SnSi2(100) in I-4m2, 4.1 Å layer with hydrogen surface passivation | PET-OMat-S (machine-learned potential) | surface energy γ relative to the bulk crystal and gas-phase H2: 0.146 J/m2
SiGe(010) in Amm2, 9.9 Å layer with hydrogen surface passivation | r2SCAN meta-GGA (remark: doubtful: it includes the strain energy of another functional's geometry) | surface energy γ relative to the bulk crystal and gas-phase H2: 0.222 J/m2
zinc-blende SnGe(110), 8.6 Å layer with hydrogen surface passivation | PET-OMAD-S (machine-learned potential) | surface energy γ relative to the bulk crystal and gas-phase H2: 0.420 J/m2
GeSi2(11-20) in P3m1, 3.9 Å layer with hydrogen surface passivation | DFT (PBEsol) (remark: doubtful: it includes the strain energy of another functional's geometry) | surface energy γ relative to the bulk crystal and gas-phase H2: 0.125 J/m2
SnSi2Ge3(11-20) in P3m1, 4.1 Å layer with hydrogen surface passivation | DFT (PBEsol) (remark: doubtful: it includes the strain energy of another functional's geometry) | surface energy γ relative to the bulk crystal and gas-phase H2: 0.212 J/m2
Si2GeSn(11-20) in P3m1, 8.2 Å layer with hydrogen surface passivation | DFT (PBE) | surface energy γ relative to the bulk crystal and gas-phase H2: 0.160 J/m2
Ge (germanium), (110) slab, 8.0 Å layer with hydrogen surface passivation | DFT (PBE) | surface energy γ relative to the bulk crystal and gas-phase H2: 0.354 J/m2
SnGeSi(100) in C2/m, 12.4 Å layer with hydrogen surface passivation | MACE-MPA-0+D3(BJ) (machine-learned potential) | surface energy γ relative to the bulk crystal and gas-phase H2: 0.375 J/m2